Simulation summary

orthorhombic BaAsF [Cmcm, orthorhombic], (001) face, film thickness 4.3 Å / r²SCAN / average nearest-neighbor distance ⟨d<sub>NN</sub>⟩ 2.457 Å / slab thickness d between the centres of the outermost atoms 2.147 Å / shortest interatomic distance d<sub>min</sub> 2.290 Å
Ca2Cu2AsSb [P-6m2], (11-20) surface, 4.3 Å film / r²SCAN / average nearest-neighbor distance ⟨d<sub>NN</sub>⟩ 2.548 Å / slab thickness d between the centres of the outermost atoms 2.695 Å / shortest interatomic distance d<sub>min</sub> 2.335 Å
PdAuSnSb, (11-20) film, about 8 Å thick, with Pb for the outermost Sn / PBEsol / average nearest-neighbor distance ⟨d<sub>NN</sub>⟩ 2.703 Å / vertical distance between the top and bottom atoms 6.605 Å / distance from a substituent to the closest unsubstituted atom of the slab 2.890 Å
orthorhombic MgPb<sub>2</sub>SSe<sub>2</sub> [Imm2, orthorhombic], (010) face, film thickness 8.8 Å / HSE06 / average nearest-neighbor distance ⟨d<sub>NN</sub>⟩ 2.777 Å / slab thickness d between the centres of the outermost atoms 6.053 Å / shortest interatomic distance d<sub>min</sub> 2.639 Å
gallium(II) bromide, slab model of the (001) surface, thickness ~10 Å, I replacing the outermost Br atoms / rev-vdW-DF2 / average nearest-neighbor distance ⟨d<sub>NN</sub>⟩ 2.519 Å / vertical distance between the top and bottom atoms 9.685 Å / distance from a substituent to the closest unsubstituted atom of the slab 2.559 Å
tetragonal Y<sub>4</sub>CS<sub>3</sub> [I4/mmm, tetragonal], (100) face, film thickness 13.4 Å / r²SCAN / average nearest-neighbor distance ⟨d<sub>NN</sub>⟩ 2.566 Å / slab thickness d between the centres of the outermost atoms 11.26 Å / shortest interatomic distance d<sub>min</sub> 2.366 Å
rhombohedral BaCa<sub>2</sub>Mg<sub>2</sub>In<sub>2</sub> [R-3m, rhombohedral], (11-20) face, film thickness 5.1 Å / r²SCAN / average nearest-neighbor distance ⟨d<sub>NN</sub>⟩ 3.075 Å / slab thickness d between the centres of the outermost atoms 3.304 Å / shortest interatomic distance d<sub>min</sub> 2.862 Å
rhombohedral calcium ruthenium trioxide [R-3c, rhombohedral], (11-20) face, film thickness 11.0 Å / PBEsol / average nearest-neighbor distance ⟨d<sub>NN</sub>⟩ 2.005 Å / slab thickness d between the centres of the outermost atoms 10.18 Å / shortest interatomic distance d<sub>min</sub> 1.865 Å
hexagonal Ti<sub>3</sub>Sn, (10-10) face, film thickness 10.1 Å / r²SCAN / average nearest-neighbor distance ⟨d<sub>NN</sub>⟩ 2.842 Å / slab thickness d between the centres of the outermost atoms 8.652 Å / shortest interatomic distance d<sub>min</sub> 2.791 Å
monoclinic ordered Cd<sub>0.8</sub>Zn<sub>0.2</sub>Se<sub>0.2</sub>Te<sub>0.8</sub> [Cm, monoclinic], (010) face, film thickness 8.9 Å / HSE06 / average nearest-neighbor distance ⟨d<sub>NN</sub>⟩ 2.661 Å / slab thickness d between the centres of the outermost atoms 7.433 Å / shortest interatomic distance d<sub>min</sub> 2.407 Å
RuIr2Co [P4/mmm], (110) surface, 3.8 Å film / PBEsol / average nearest-neighbor distance ⟨d<sub>NN</sub>⟩ 2.443 Å / slab thickness d between the centres of the outermost atoms 1.732 Å / shortest interatomic distance d<sub>min</sub> 2.431 Å
Ba2Cu2O3, (100) film, about 13 Å thick (on the ordered crystal's own axes), with Ca for the outermost Ba / PBEsol / average nearest-neighbor distance ⟨d<sub>NN</sub>⟩ 1.949 Å / vertical distance between the top and bottom atoms 9.959 Å / distance from a substituent to the closest unsubstituted atom of the slab 2.260 Å
Co<sub>2</sub>PtSi<sub>2</sub>, slab model of the (100) surface, thickness: approx. 13 Å, indexing: ordered cell, substitution: Ni for outermost Co / PBEsol / average nearest-neighbor distance ⟨d<sub>NN</sub>⟩ 2.353 Å / vertical distance between the top and bottom atoms 11.85 Å / distance from a substituent to the closest unsubstituted atom of the slab 2.289 Å
monoclinic ordered Cd<sub>0.2</sub>Zn<sub>0.8</sub>Se<sub>0.4</sub>Te<sub>0.6</sub> [Cm, monoclinic], (010) face, film thickness 8.5 Å / HSE06 / average nearest-neighbor distance ⟨d<sub>NN</sub>⟩ 2.521 Å / slab thickness d between the centres of the outermost atoms 7.157 Å / shortest interatomic distance d<sub>min</sub> 2.401 Å
trigonal NiAuSnBi [P3m1, trigonal], (11-20) face, film thickness 8.4 Å / r²SCAN / average nearest-neighbor distance ⟨d<sub>NN</sub>⟩ 2.603 Å / slab thickness d between the centres of the outermost atoms 6.603 Å / shortest interatomic distance d<sub>min</sub> 2.533 Å
tetragonal TiHfNbC<sub>3</sub> [I4mm, tetragonal], (110) face, film thickness 4.5 Å / r²SCAN / average nearest-neighbor distance ⟨d<sub>NN</sub>⟩ 2.147 Å / slab thickness d between the centres of the outermost atoms 2.268 Å / shortest interatomic distance d<sub>min</sub> 2.093 Å
hexagonal Ru<sub>2</sub>CoCu [P-6m2, hexagonal], (11-20) face, film thickness 5.2 Å / r²SCAN / average nearest-neighbor distance ⟨d<sub>NN</sub>⟩ 2.483 Å / slab thickness d between the centres of the outermost atoms 3.751 Å / shortest interatomic distance d<sub>min</sub> 2.453 Å
tetragonal chromium monosilicide [P4/nmm, tetragonal], (001) face, film thickness 10.3 Å / r²SCAN / average nearest-neighbor distance ⟨d<sub>NN</sub>⟩ 2.431 Å / slab thickness d between the centres of the outermost atoms 8.929 Å / shortest interatomic distance d<sub>min</sub> 2.416 Å
orthorhombic InGaNAs [Pmc2<sub>1</sub>, orthorhombic], (110) face, film thickness 9.9 Å / r²SCAN / average nearest-neighbor distance ⟨d<sub>NN</sub>⟩ 2.098 Å / slab thickness d between the centres of the outermost atoms 8.734 Å / shortest interatomic distance d<sub>min</sub> 1.824 Å
orthorhombic BaCaCdSb<sub>2</sub> [Cmc2<sub>1</sub>, orthorhombic], (100) face, film thickness 4.7 Å / HSE06 / average nearest-neighbor distance ⟨d<sub>NN</sub>⟩ 2.996 Å / slab thickness d between the centres of the outermost atoms 2.690 Å / shortest interatomic distance d<sub>min</sub> 2.871 Å
MgGa2Te4 [R-3m], sheet, 1 layer / HSE06+D3 / average nearest-neighbor distance ⟨d<sub>NN</sub>⟩ 2.626 Å / vertical distance between the top and bottom atoms 10.44 Å / unit-cell parameter a 4.217 Å
Ca2ZnO3 [Immm], (001) surface, 14.5 Å film / HSE06 / average nearest-neighbor distance ⟨d<sub>NN</sub>⟩ 2.212 Å / slab thickness d between the centres of the outermost atoms 12.72 Å / shortest interatomic distance d<sub>min</sub> 2.083 Å
monoclinic Sr<sub>2</sub>Cu<sub>2</sub>HfSe<sub>5</sub> [C2/m, monoclinic], (010) face, film thickness 4.0 Å / r²SCAN / average nearest-neighbor distance ⟨d<sub>NN</sub>⟩ 2.506 Å / slab thickness d between the centres of the outermost atoms 3.122 Å / shortest interatomic distance d<sub>min</sub> 2.315 Å
monoclinic palladium selenite [C2/m, monoclinic], 2D slab, 2 layers thick / rVV10 / average nearest-neighbor distance ⟨d<sub>NN</sub>⟩ 1.808 Å / vertical distance between the top and bottom atoms 10.66 Å / average interlayer spacing 6.200 Å
tetragonal Ti<sub>3</sub>TaRu<sub>4</sub> [P4/mmm, tetragonal], (110) face, film thickness 10.9 Å / r²SCAN / average nearest-neighbor distance ⟨d<sub>NN</sub>⟩ 2.594 Å / slab thickness d between the centres of the outermost atoms 8.949 Å / shortest interatomic distance d<sub>min</sub> 2.463 Å
Nb2Se, (100) film, about 14 Å thick, with Ta for the outermost Nb / PBEsol / average nearest-neighbor distance ⟨d<sub>NN</sub>⟩ 2.652 Å / vertical distance between the top and bottom atoms 11.85 Å / distance from a substituent to the closest unsubstituted atom of the slab 2.637 Å
GaAl3N2P2 [P3m1], (11-20) surface, 3.5 Å film / r²SCAN / average nearest-neighbor distance ⟨d<sub>NN</sub>⟩ 1.975 Å / slab thickness d between the centres of the outermost atoms 2.667 Å / shortest interatomic distance d<sub>min</sub> 1.776 Å
CuIn2PSe2 [I-4m2], (100) surface, 6.2 Å film / r²SCAN / average nearest-neighbor distance ⟨d<sub>NN</sub>⟩ 2.467 Å / slab thickness d between the centres of the outermost atoms 4.593 Å / shortest interatomic distance d<sub>min</sub> 2.387 Å
hexagonal Hf<sub>6</sub>AlAs<sub>2</sub> [P-62m, hexagonal], (10-10) face, film thickness 18.8 Å / r²SCAN / average nearest-neighbor distance ⟨d<sub>NN</sub>⟩ 2.751 Å / slab thickness d between the centres of the outermost atoms 17.15 Å / shortest interatomic distance d<sub>min</sub> 2.654 Å
hexagonal VNiGa [P6<sub>3</sub>/mmc, hexagonal], (11-20) face, film thickness 4.1 Å / r²SCAN / average nearest-neighbor distance ⟨d<sub>NN</sub>⟩ 2.514 Å / slab thickness d between the centres of the outermost atoms 2.696 Å / shortest interatomic distance d<sub>min</sub> 2.490 Å
tetragonal TiNi<sub>2</sub>Ga [P4/mmm, tetragonal], (110) face, film thickness 4.3 Å / r²SCAN / average nearest-neighbor distance ⟨d<sub>NN</sub>⟩ 2.424 Å / slab thickness d between the centres of the outermost atoms 2.609 Å / shortest interatomic distance d<sub>min</sub> 2.392 Å
hexagonal Sc<sub>3</sub>RuRh<sub>2</sub>Ga<sub>3</sub> [P-62m, hexagonal], (10-10) face, film thickness 12.6 Å / r²SCAN / average nearest-neighbor distance ⟨d<sub>NN</sub>⟩ 2.627 Å / slab thickness d between the centres of the outermost atoms 10.77 Å / shortest interatomic distance d<sub>min</sub> 2.581 Å